Computed values

| Compound | Symmetry | Functional | Bulk modulus B [GPa] |
|---|---|---|---|
| tetragonal GaLiMg2Te4 | I-4 | r2SCAN+rVV10 | 35 |
| tetragonal Au4Cd3Hg2 | I4/mmm | r2SCAN | 78 |
| Ba3H2Si2O6 | Pmn21 | r2SCAN+rVV10 | 30 |
| trigonal N2NiO6 | P3221 | r2SCAN+U+rVV10 | 5 |
| tetragonal Co5Ge2Sb | I4/mcm | r2SCAN | 144 |
| PbCu5Pt2O12 | Pn-3 | r2SCAN | 199 |
| cubic Cl3CsTi | Pm-3m | r2SCAN+U | 34 |
| monoclinic BiCuS2 | C2/m | r2SCAN+D4 | 47 |